| Formula | Space group | System | Method | Remark | E − E(P41212) [meV per atom] |
|---|---|---|---|---|---|
| SiO2 (silica) | I41/amd | - | revPBE+D3(BJ) | doubtful: it includes the strain energy of another functional's geometry | 119.3 |
| SnF2 | P41212 | started as P212121 | PET-OMat-S (machine-learned potential) | - | 0.00 |
| β-quartz germania | P6222 | - | r2SCAN | doubtful: it includes the strain energy of another functional's geometry | 73.96 |